Calculated properties

With r2SCAN on HSE06 geometries, we obtain for the Zr_Al–La_Al center in α-Al₂O₃ (space group No. 167) (charge +2, spin 1/2, about C1 symmetry, nucleus: O with 3 Al at 1.87 to 1.94 Å, 1 O at 2.09 Å and 1 La at 2.21 Å, 2.09 Å from the atom with the most spin) an electric quadrupole interaction constant eQV_zz/h of O-17 of -4.85 MHz and a N↑ − N↓ in the atom's Voronoi cell of 0.345 electrons.
With r2SCAN on HSE06 geometries, we obtain for the Oᵢ–Zr_Hf center in ferroelectric orthorhombic HfO₂ (charge -1, spin 1/2, about C1 symmetry, nucleus: O with 3 Hf at 2.03 to 2.18 Å, 2.37 Å from the atom with the most spin) (remark: this charge is never the stable one; the electron may be partly the host's own) an electric quadrupole interaction constant eQV_zz/h of O-17 of 1.06 MHz and a N↑ − N↓ in the atom's Voronoi cell of 0.019 electrons.
Calculations on Hf on Zr's site next to La on Zr's site in monoclinic ZrO2 (space group P21/c) (charge 0, spin 1/2, about C1 symmetry, nucleus: O with 1 Hf at 2.04 Å, 1 O at 2.11 Å, 1 Zr at 2.12 Å and 1 La at 2.38 Å, with the most spin) with r2SCAN on HSE06 geometries (remark: a lower, rearranged state exists) yield an electric quadrupole interaction constant eQV_zz/h of O-17 of -7.25 MHz and a N↑ − N↓ in the atom's Voronoi cell of 0.453 electrons.